Q: What does r²SCAN give for hexagonal CaPt2In (10-10) in P6_3/mmc, No. 194 (thickness t = 11.8 Å)?
A: The density of states N(E) averaged over approximately EF ± 0.2 eV is 0.370 states/eV per atom.

Task: estimate the PBEsol result for tetragonal TaMnPt2 (100) in I4/mmm, No. 139 (thickness t = 3.9 Å).
Answer: spin polarization around the Fermi energy -18.13 % and largest local magnetic moment (spin contribution) 4.032 μ_B

Q: What does CAM-B3LYP give for Tl on the In site (Tl_In) in alpha-CuInSe2 (1 out of 8)?
A: The calculated maximum gap around the Fermi energy is 3.150 eV and the calculated energy of the lowest unoccupied state relative to the highest occupied state is 3.150 eV.
Measurements on undoped CuInSe2 (chalcopyrite, I-42d) find a band gap of 1.02 eV.

Q: What does r2SCAN+rVV10 give for a neutral vacant Nb site (Va_Nb) (next to 9 Co, 3 Cu, 3 Nb and 1 Ti) in monoclinic TiNb3Co7Cu in Cm, No. 8 (36-atom simulation cell, with respect to the elemental phases)?
A: The E_form is 2.32 eV.

Q: What does HSE06 give for tavorite LiPVO4F?
A: The calculated energy of the lowest unoccupied state relative to the highest occupied state is 3.097 eV and the largest local magnetic moment (spin contribution) is 1.667 μ_B.

Task: estimate the BEEF-vdW result for Li on the Ni site (Li_Ni) in tetragonal Rh2PtNi in P4/mmm, No. 123 (1 out of 8) (remark: doubtful: it includes the strain energy of another functional's geometry).
Answer: ΔE_sub -0.65 eV

Q: What does PBEsol give for tetragonal BaLaTe2 in P4/mmm, No. 123?
A: The density of states N(E) averaged over approximately EF ± 0.4 eV is 0.562 states/eV per atom.

Q: What does PBEsol give for rhombohedral BaPt2CuGa4 in R-3m, No. 166?
A: The density of states N(E) averaged over approximately EF ± 0.2 eV is 0.432 states/eV per atom.

Task: estimate the r2SCAN+SOC result for Ca substituting for Ba in BaGa3Al4 in P4/mmm (1 in 4).
Answer: density of states N(E) averaged over approximately EF ± 0.4 eV 0.239 states/eV per atom

Task: estimate the OFR2 result for a neutral vacant Ag site (Va_Ag) (site 5 of 5) in monoclinic Ag7Te3Se in Cm, No. 8 (33-atom supercell).
Answer: density of states N(E) averaged over approximately EF ± 0.4 eV 0.415 states/eV per atom

Task: estimate the PBEsol result for Ba on the Sr site (Ba_Sr) in trigonal Sr2CaO3 in P-3m1, No. 164 (1 out of 8).
Answer: ΔE_sub 0.78 eV

Q: What does HSE06 give for a (110) film of CaSc4Pd5 (about 9 Å thick (on the ordered crystal's own axes), with La for the outermost Ca)?
A: The density of states N(E) averaged over approximately EF ± 0.2 eV is 0.463 states/eV per atom.

Task: estimate the TM result for a neutral vacant Se site (Va_Se) (site 4 of 4) in monoclinic SnPt3S4Se4 in Cm, No. 8 (36-atom simulation cell, with respect to the elemental phases) (remark: doubtful: it includes the strain energy of another functional's geometry).
Answer: E_form 2.61 eV

Q: What does GAM give for a free-standing 2D crystal of rhombohedral HfTe2 in R-3m, No. 166 (thickness 1 layer) (remark: doubtful)?
A: The work function φ is 4.52 eV.

Task: estimate the optPBE-vdW result for rhombohedral CoCuAl5 (11-20) in R3m, No. 160 (thickness t = 4.2 Å) (remark: doubtful).
Answer: spin polarization around the Fermi energy -31.28 %

Task: estimate the OFR2 result for tetragonal Sc2HfInC in P4/mmm, No. 123.
Answer: density of states N(E) averaged over approximately EF ± 0.4 eV 0.407 states/eV per atom

Task: estimate the HISS result for orthorhombic NbCo (001) in Pnma, No. 62 (thickness t = 7.5 Å).
Answer: density of states N(E) averaged over approximately EF ± 0.2 eV 0.628 states/eV per atom

Q: What does r²SCAN give for Y on the Sc site (Y_Sc) (next to 12 Ga) in orthorhombic Sc3Cu2Ga9 in Immm, No. 71 (dopant: Y, 11.1%)?
A: The a-axis length is 4.020 Å, the b is 9.760 Å, the c is 11.81 Å, the doped-site bond distance d_avg, averaged over the 12 nearest neighbours is 3.093 Å and the change in average atomic volume is 0.934 %.

Task: estimate the r²SCAN result for Sc on the Zn site (Sc_Zn) in wolframite-type ZnWO4 (1 out of 4).
Answer: net magnetic moment of the simulation cell (spin only) 1 μ_B and largest local magnetic moment (spin contribution) 0.199 μ_B

Q: What does PBEsol give for cubic Fr2TlAlF6 (110) in Fm-3m, No. 225 (thickness t = 12.9 Å)?
A: The ionization potential (IP) is 6.74 eV.

Task: estimate the r²SCAN result for tetragonal Ti2Pd2In (100) in P4/mbm, No. 127 (thickness t = 11.0 Å).
Answer: surface energy γ 1.87 J m⁻²

Task: estimate the PBEsol result for the (11-20) surface of Ba2AuSi in R3m (8.9 Å film).
Answer: density of states N(E) averaged over approximately EF ± 0.2 eV 0.757 states/eV per atom

Task: estimate the r2SCAN+rVV10 result for Au substituting for Al (site 1 of 3) in MnAl6 in Cmcm (1 in 24).
Answer: ΔE_sub 0.03 eV

Q: What does r²SCAN give for Ge substituting for Te in MgTe in F-43m (1 in 16)?
A: The a-axis length is 6.455 Å, the doped-site bond distance d_avg, averaged over the 4 nearest neighbours is 2.731 Å and the change in average atomic volume is -0.474 %.